Within r2SCAN meta-GGA, O at the Rh/TaN coincidence phase boundary, (111) plane of Rh against the Ta-terminated (0001) plane of WC-type TaN (lowest-energy interstitial site, 1 solute per 1.00 nm², 16:13 surface-cell coincidence, twist 13.9°, TaN strain 1.5% and 1.5%) (remark: not checked against measurements; an idealized interface, with no sites tried inside the TaN) is found to have a segregation energy from an interstitial site in bulk Rh (negative if bound) of -3.69 eV.
H segregant at the coincidence interface between Rh(111) and β-Si₃N₄(0001) (one solute atom per 1.56 nm², with Si₃N₄ strained 2% and 2% to fit a 25:3 surface-cell match at 30° rotation) was studied in DFT (PBEsol) (remark: not checked against measurements; an idealized interface, with no sites tried inside the Si3N4), where its segregation energy from an interstitial site in bulk Rh (negative if bound) (most stable site) equals -0.61 eV.
N at the Σ11 (113)[1-10] symmetric tilt grain boundary in fcc Rh (most stable interstitial site, one solute atom per 0.84 nm²) was studied in r2SCAN meta-GGA (remark: this method missed its lab check), where its segregation energy from an interstitial site in bulk Rh (negative if bound) equals -0.52 eV.
Within r2SCAN meta-GGA, interfacial C in the Rh(111)/Ti-TiN(111) coincidence interface (Ti-terminated TiN) (one solute atom per 1.00 nm², with TiN strained -0.4% and -0.4% to fit a 16:13 surface-cell match at 13.9° rotation) (remark: not checked against measurements; an idealized interface, with no sites tried inside the TiN) is found to have a segregation energy from an interstitial site in bulk Rh (negative if bound) (most stable site) of -0.79 eV.
H at the Rh(111)/N-terminated wurtzite AlN(000-1) coincidence interface (lowest-energy interstitial site, 1 solute per 0.75 nm², 4:3 surface-cell coincidence, twist 30°, AlN strain -0.1% and -0.1%) was studied in r2SCAN meta-GGA (remark: not checked against measurements; an idealized interface, with no sites tried inside the AlN), where its segregation energy from an interstitial site in bulk Rh (negative if bound) equals -0.09 eV.